DFT results

α-germanium, Pd_Ge; HSE06 hybrid DFT (remark: a further charge may be stable; a charge may not be stable; this method missed its lab check); lowest stable charge state: -2 e
H interstitial in amorphous Ga-Zn-O (Ga:Zn = 2:1), structure 3, 168 atoms per cell; r2SCAN + transition-state theory (remark: a learned potential made the glass; the activation energy is too high, to judge by measurements); log D (base 10, D in cm²/s) for the +1 charge state at 100 °C: -18.5; log D (base 10, D in cm²/s) for the +1 charge state at 200 °C: -14.9; log D (base 10, D in cm²/s) for the +1 charge state at 300 °C: -12.6; log D (base 10, D in cm²/s) for the +1 charge state at 400 °C: -11.0
the reaction MoOCl4* → MoCl4* + O* on Mo(111); rev-vdW-DF2 (remark: this method missed its lab check; it probably has a faster way to split; only an estimate, as no saddle converged; a reactant or product has no intact minimum); transition-state level on the energy profile, with the gas-phase reactant as zero: -6.18 eV
(101) surface of α-cristobalite SiO2 with a single-silanol density of 4.9 nm⁻², Hf atom (in C6H19HfInN3O2; bonded to O and 3 N) of the adsorbed product of the step In-O-H* + Hf(NMe2)4 → In-O-Hf(NMe2)3* + HNMe2 (earlier: InMe3 binds at O-H and loses Me as CH4, then H2O replaces the grafted group's Me with OH, releasing CH4 (twice)), areal coverage of 0.61 per square nanometer; HSE06 ΔSCF on r2SCAN+rVV10 geometries (remark: its lab check passed, but had no case like this; its calibration, in a metal, may not carry over; the product may have lower forms; less sure for a transition metal in a compound); Hf 4f7/2 XPS binding energy referred to the vacuum level of the surface before adsorption and calibrated to a single measured peak: 21.45 eV